Simulation summary

[DFT-r2SCAN] SrCa3IrO6(010) (C2), outermost layer 2 Sr, subsurface 2 O, from the bulk band edges: electron affinity = 2.07 eV
[DFT-HSE06] Ba4Mg(CN2)4F2(010) (P2_1/c), outermost layer half a layer of N, subsurface 2 Ba, from the bulk band edges: ionization energy = 5.31 eV